DFT results

With DD-r2SCAN, we obtain for a nearest-neighbor Mg_{In}–V_{In} pair in c-In₂O₃ (6-fold O-coordinated In site (mean distance 2.18 Å) and 6-fold O-coordinated In site (mean distance 2.19 Å), total magnetic moment 3 μB for q = +1 and 2 μB for q = 0) (remark: the same atoms are lower as another defect; the carrier changes its orbital on the way; the host also self-traps holes; from an extrapolated curve; such barriers missed their lab check, and real ones can be far lower) a classical activation energy for hole capture at charge 0, from the CC diagram of 0.02 eV.
Calculations on a nearest-neighbor C_{Si}–Ti_{Si} pair in β-Si₃N₄ (spin state with total moment 0 μB for defect charge -2 and 1 μB for defect charge -3, metastable form of the defect at charge -2) with DD-r2SCAN (remark: it has rearranged away from the named sites; such barriers missed their lab check, and real ones can be far lower) yield a ΔE_b for electron capture, q = -2 (classical, from potential energy curves along the configuration coordinate) of 0.62 eV and a Marcus barrier height for electron trapping at the defect with charge -2 of 0.59 eV.
With r²SCAN, we obtain for C on O's site in hexagonal La2O3 (space group P-3m1) (net spin 1 μB at charge +3 and 2 μB at charge +2, in a metastable form at charge +2) (remark: one charge is never the lowest (negative U); the host also self-traps holes; from an extrapolated curve; such barriers missed their lab check, and real ones can be far lower) a classical activation energy for hole capture at charge +2, from the CC diagram of 1.71 eV and a Marcus barrier for hole capture in charge state +2 of 1.24 eV.
With HISS, we obtain for a nearest-neighbor Fᵢ–Fᵢ pair in ZnGaInO₄ (space group P2/m) (cation-ordered cell, M = 1 μB at charge -1, M = 0 μB at charge -2, metastable structure in charge state -2) (remark: one charge is never the lowest (negative U); such barriers missed their lab check, and real ones can be far lower) a ΔE_b for electron capture, q = -1 (classical, from potential energy curves along the configuration coordinate) of 0.01 eV, a Marcus barrier height for electron trapping at the defect with charge -1 of 0.01 eV and a Marcus barrier for hole capture in charge state -2 of 0.17 eV.
With HSE, we obtain for W on Hf's site next to interstitial H in HfZrO4 (space group Pc) (net spin 2 μB at charge +1 and 1 μB at charge 0, in a metastable form at charge +1) (remark: a lower electronic state was found; one vibration describes it poorly; the host also self-traps holes; such barriers missed their lab check, and real ones can be far lower) a classical activation energy for hole capture at charge 0, from the CC diagram of 0.13 eV.
With DD-r2SCAN, we obtain for a nearest-neighbor Bi_{Si}–Bi_{Si} pair in diamond cubic Si (space group Fd3̄m) (M_tot = 1 μ_B at q = +1, M_tot = 0 μ_B at q = 0) (remark: one charge is never the lowest (negative U); it has rearranged away from the named sites; the pair isn't bound at some charges; one vibration describes it poorly; from an extrapolated curve; such barriers missed their lab check, and real ones can be far lower) a ΔE_b for electron capture, q = +1 (classical, from potential energy curves along the configuration coordinate) of 0.01 eV, a Marcus barrier height for electron trapping at the defect with charge +1 of 0.00 eV, a classical activation energy for hole capture at charge 0, from the CC diagram of 1.01 eV and a Marcus barrier for hole capture in charge state 0 of 0.20 eV.
Calculations on Bi on Ge's site next to interstitial O in diamond-cubic Ge (space group Fd-3m) (net spin 1 μB at charge 0 and 0 μB at charge -1) with DD-r2SCAN (remark: one charge is never the lowest (negative U); the pair isn't bound at some charges; from an extrapolated curve; such barriers missed their lab check, and real ones can be far lower) yield a classical activation energy for hole capture at charge -1, from the CC diagram of 0.04 eV.
Calculations on the point defect Te_{O} in zincite (ZnO) (M_tot = 0 μ_B at q = +6, M_tot = 1 μ_B at q = +5) with r²SCAN (remark: the same atoms are lower as another defect; it has rearranged away from the named sites; one charge is never the lowest (negative U); an unsure charge correction; one vibration describes it poorly; from an extrapolated curve; such barriers missed their lab check, and real ones can be far lower) yield a ΔE_b for electron capture, q = +6 (classical, from potential energy curves along the configuration coordinate) of 0.33 eV, a Marcus barrier height for electron trapping at the defect with charge +6 of 0.10 eV, a classical activation energy for hole capture at charge +5, from the CC diagram of 1.01 eV and a Marcus barrier for hole capture in charge state +5 of 0.44 eV.
Calculations on a nearest-neighbor C_{O}–Sn_{Hf} pair in m-HfO₂ (oxygen site having 3 hafnium neighbours, mean distance 2.08 Å, excess of spin-up over spin-down worth 2 μB at charge 0 and 1 μB at charge -1, charge -1 relaxed to a metastable form) with DD-r2SCAN (remark: one charge is never the lowest (negative U); the spin is unsure; such barriers missed their lab check, and real ones can be far lower) yield a ΔE_b for electron capture, q = 0 (classical, from potential energy curves along the configuration coordinate) of 0.75 eV and a Marcus barrier height for electron trapping at the defect with charge 0 of 0.76 eV.
Calculations on the point defect Al_{Sc} in cubic Sc₂O₃ (scandium site having 6 oxygen neighbours, mean distance 2.12 Å, excess of spin-up over spin-down worth 1 μB at charge +1 and 0 μB at charge 0, charge 0 relaxed to a metastable form) with HSE (remark: from an extrapolated curve; such barriers missed their lab check, and real ones can be far lower) yield a classical activation energy for hole capture at charge 0, from the CC diagram of 0.07 eV and a Marcus barrier for hole capture in charge state 0 of 0.06 eV.
With HISS, we obtain for the point defect Cu_{Ti} in rutile (TiO₂) (M_tot = 1 μ_B at q = -2, M_tot = 0 μ_B at q = -3) (remark: the carrier changes its orbital on the way; depends on the cell's size; the host also self-traps holes; from an extrapolated curve; such barriers missed their lab check, and real ones can be far lower) a classical activation energy for hole capture at charge -3, from the CC diagram of 1.82 eV.
Calculations on Co on Si's site in 3C-SiC (space group F-43m) (net spin 4 μB at charge -1 and 3 μB at charge -2) with r²SCAN (remark: the spin is unsure; such barriers missed their lab check, and real ones can be far lower) yield a ΔE_b for electron capture, q = -1 (classical, from potential energy curves along the configuration coordinate) of 0.05 eV and a Marcus barrier height for electron trapping at the defect with charge -1 of 0.05 eV.
With DD-r2SCAN, we obtain for the point defect V_{P} in zinc-blende GaP (space group F4̄3m) (M_tot = 1 μ_B at q = -2, M_tot = 0 μ_B at q = -3) (remark: one charge is never the lowest (negative U); the same atoms are lower as another defect; the carrier changes its orbital on the way; such barriers missed their lab check, and real ones can be far lower) a ΔE_b for electron capture, q = -2 (classical, from potential energy curves along the configuration coordinate) of 0.02 eV and a Marcus barrier height for electron trapping at the defect with charge -2 of 0.02 eV.
With DD-r2SCAN, we obtain for the point defect Ag_{Al} in w-AlN (M_tot = 3 μ_B at q = +1, M_tot = 2 μ_B at q = 0) (remark: such barriers missed their lab check, and real ones can be far lower) a classical activation energy for hole capture at charge 0, from the CC diagram of 0.56 eV and a Marcus barrier for hole capture in charge state 0 of 0.50 eV.
Calculations on a nearest-neighbor N_{O}–V_{O} pair in alpha-Al₂O₃ (M_tot = 1 μ_B at q = 0, M_tot = 0 μ_B at q = -1) with HSE (remark: from an extrapolated curve; such barriers missed their lab check, and real ones can be far lower) yield a classical activation energy for hole capture at charge -1, from the CC diagram of 1.79 eV.
Calculations on a nearest-neighbor Si_{As}–V_{Ga} pair in zinc-blende GaAs (M_tot = 0 μ_B at q = 0, M_tot = 1 μ_B at q = -1) with r²SCAN (remark: it has rearranged away from the named sites; the same atoms are lower as another defect; one charge is never the lowest (negative U); one vibration describes it poorly; such barriers missed their lab check, and real ones can be far lower) yield a ΔE_b for electron capture, q = 0 (classical, from potential energy curves along the configuration coordinate) of 0.00 eV.
With DD-r2SCAN, we obtain for Re on Mg's site in MgO (space group Fm-3m) (net spin 2 μB at charge +3 and 3 μB at charge +2) (remark: the carrier changes its orbital on the way; from an extrapolated curve; such barriers missed their lab check, and real ones can be far lower) a classical activation energy for hole capture at charge +2, from the CC diagram of 0.06 eV.
With r²SCAN, we obtain for the point defect Fe_{Zr} in monoclinic ZrO₂ (space group P2₁/c) (M_tot = 5 μ_B at q = -1, M_tot = 4 μ_B at q = -2) (remark: from an extrapolated curve; such barriers missed their lab check, and real ones can be far lower) a ΔE_b for electron capture, q = -1 (classical, from potential energy curves along the configuration coordinate) of 0.04 eV.
With r²SCAN, we obtain for the point defect Pb_{Zn} in sphalerite ZnSe (M_tot = 0 μ_B at q = +2, M_tot = 1 μ_B at q = +1) (remark: from an extrapolated curve; such barriers missed their lab check, and real ones can be far lower) a ΔE_b for electron capture, q = +2 (classical, from potential energy curves along the configuration coordinate) of 1.28 eV.
With DD-r2SCAN, we obtain for Mg on Ge's site in α-quartz GeO2 (space group P3121) (net spin 1 μB at charge +1 and 0 μB at charge 0) (remark: it has rearranged away from the named sites; the same atoms are lower as another defect; such barriers missed their lab check, and real ones can be far lower) a ΔE_b for electron capture, q = +1 (classical, from potential energy curves along the configuration coordinate) of 1.92 eV, a Marcus barrier height for electron trapping at the defect with charge +1 of 1.89 eV and a Marcus barrier for hole capture in charge state 0 of 0.34 eV.
With DD-r2SCAN, we obtain for Sn on Ga's site next to interstitial H in wurtzite GaN (space group P63mc) (net spin 0 μB at charge +2 and 1 μB at charge +1, in a metastable form at charge +2) (remark: one charge is never the lowest (negative U); the pair isn't bound at some charges; one vibration describes it poorly; such barriers missed their lab check, and real ones can be far lower) a classical activation energy for hole capture at charge +1, from the CC diagram of 1.00 eV.
Calculations on Al on Ti's site in tetragonal SrTiO3 (space group I4/mcm) (net spin 1 μB at charge 0 and 0 μB at charge -1) with HISS (remark: one charge is never the lowest (negative U); depends on the cell's size; may include a distortion of the host itself; such barriers missed their lab check, and real ones can be far lower) yield a ΔE_b for electron capture, q = 0 (classical, from potential energy curves along the configuration coordinate) of 0.81 eV.
Calculations on interstitial H in ZnTe (space group F-43m) (net spin 1 μB at charge 0 and 0 μB at charge -1) with r²SCAN (remark: one charge is never the lowest (negative U); one vibration describes it poorly; the carrier changes its orbital on the way; such barriers missed their lab check, and real ones can be far lower) yield a ΔE_b for electron capture, q = 0 (classical, from potential energy curves along the configuration coordinate) of 0.23 eV.